Zn2Y3InGe2N8 (C2) was studied in TPSSh, where its median photon energy hν for optical transitions equals 6.484 eV. Li2AgPSe4 (I-42m, No. 121) was studied in hybrid DFT (HSE06), where its median photon energy hν for optical transitions equals 6.552 eV and its ΔE_mix vs. I-42m Li3PSe4 and I-42m Ag3PSe4 equals -10.26 meV atom⁻¹.